LiPd2Cu (Fm-3m)
functional: GGA-PBE
remark: doubtful
density of states within about 0.2 eV of the Fermi energy: 0.425 states/eV per atom
mean Fermi speed: 2.744 10⁵ m/s

rock-salt NbC (Fm-3m), (001) surface, 13.5 Å film
functional: GGA-PBEsol
density of states within about 0.2 eV of the Fermi energy: 0.352 states/eV per atom

hexagonal ThRhGa(10-10) surface (P-62m), 6.1 Å film
functional: r²SCAN
remark: doubtful
density of states within about 0.2 eV of the Fermi energy: 0.590 states/eV per atom

rhombohedral cobalt aluminide(10-10) surface (R-3m), 6.2 Å film
functional: revPBE
density of states within about 0.2 eV of the Fermi energy: 0.954 states/eV per atom
DOS spin polarization near EF: -34.60 %
largest single-site spin moment (m_max): 1.098 Bohr magnetons

orthorhombic ZrTiGe2Si2(110) surface (F222), 8.8 Å film
functional: GGA-PBE
density of states within about 0.2 eV of the Fermi energy: 0.621 states/eV per atom

C40 niobium digermanide(0001) surface, 6.8 Å film
functional: r²SCAN
density of states within about 0.2 eV of the Fermi energy: 0.951 states/eV per atom

ThCd2, (11-20) film, about 8 Å thick, with La for the outermost Th
functional: LDA (VWN)
remark: doubtful
density of states within about 0.2 eV of the Fermi energy: 0.953 states/eV per atom

orthorhombic iron diantimonide(010) surface (Pnnm), 12.9 Å film
functional: GGA-PBEsol
remark: doubtful
density of states within about 0.2 eV of the Fermi energy: 0.701 states/eV per atom